With MACE-MPA-0 (machine-learned potential), we obtain for PdPt3Si4 (Amm2) (+2% uniaxial deformation along [010]) an E_strained − E_unstrained of 2.085 meV/atom and a uniaxial stress (tension positive) of 2.338 GPa.
Calculations on InAlNSb (P3m1) with DFT (PBEsol) (remark: doubtful: it includes the strain energy of another functional's geometry) yield a heat of formation of 0.00 eV per atom.
With RPBE, we obtain for TiN (Fm-3m) (on the lattice of InN) a DOS within ~0.2 eV of EF of 0.722 states/eV per atom, an average vF of 4.615 10⁵ m/s, a modulus of rigidity (Hill average) of 33.17 GPa, an E_Hill of 78.92 GPa, an elastic stiffness c11 of 43.59 GPa and an elastic stiffness c12 of 41.76 GPa. In experiments on unstrained TiN (NaCl type, Fm-3m), the Young's modulus is 390 GPa. In experiments on unstrained TiN (cubic, Fm-3m), the shear modulus is 192 GPa.
With PET-MAD-S 1.6 (machine-learned potential), we obtain for Nb7Co6 (R-3m) (under biaxial strain of +1% in the (0001) plane) an average volume per atom of 14.4 Å3/atom.
Calculations on NbSiC2 (P3m1) with DFT (PBE) yield an elastic stiffness c33 of 372.8 GPa and an elastic stiffness c44 of 38.07 GPa.
Calculations on ZnCr2Se4 (Fd-3m) with DFT (PBEsol) yield a maximum local spin moment of 2.917 μB. Measurements on it find an ordered moment of 3 μB (for Cr, 4.2 K).
With HSE06@PBE, we obtain for PbZnNCl (P3m1) (under biaxial strain of -1.5% in the (0001) plane) a calculated smallest valence-to-conduction band gap at the same k-point of 2.703 eV.
Calculations on Ta2MoSi6 (C222) with MACE-MPA-0 (machine-learned potential) (remark: without LO-TO splitting) yield a maximum zone-center phonon frequency (no LO-TO splitting) of 402 cm^-1.
With SevenNet-0 (machine-learned potential), we obtain for In6GaP7 (R3m) an elastic stiffness c44 of 27.41 GPa, a Hill-averaged Poisson ratio of 0.283, an empirically estimated Vickers hardness of 4.407 GPa, a vL (polycrystal) of 4.621 km/s, a polycrystalline transverse sound velocity of 2.542 km/s and a Debye temperature ΘD from the average sound velocity of 286.1 K.
Calculations on ordered Cd0.5Zn0.5S (P3m1) (under biaxial strain of +1.2% in the (0001) plane) with DFT (PBEsol) yield an average volume per atom of 22.6 Å3/atom.
With r2SCAN+rVV10, we obtain for CdI2-type PtSe2 (lattice parameters set to PtS2 values) a DOS within ~0.2 eV of EF of 0.200 states/eV per atom, an average vF of 4.056 10⁵ m/s, a modulus of rigidity (Hill average) of 41.58 GPa, an E_Hill of 108.0 GPa, an elastic stiffness c11 of 241.1 GPa and an elastic stiffness c12 of 103.3 GPa.
With DFT (PBEsol), we obtain for LaPbAlTiO6 (P4/nmm) a heat of formation of -2.90 eV per atom.